DFT results

An H atom (of a hydroxyl; nearest O at 0.976 and 2.17 Å; its O has In at 2.24 Å (which has 6 O), In at 2.25 Å (6 O), In at 2.26 Å (5 O)) at interstitial H (charge -1; as a hydroxyl; nearest metals In at 2.7 Å, In at 2.8 Å, In at 2.8 Å, Ga at 2.8 Å and Ga at 2.9 Å) in reduced-density amorphous InGaZnO4 (ρ = 4.75 g cm⁻³) was studied in HSE06 on r2SCAN geometries (remark: such values missed their lab check, which had only other elements; a learned potential made the glass; it may ionize in a larger cell; metals trap two of the electrons, and in HSE06 such forms are almost never as stable as charge +1; includes a lasting rearrangement of the glass), where its ²H quadrupole coupling constant C_Q equals 0.268 MHz and its quadrupolar asymmetry equals 0.04.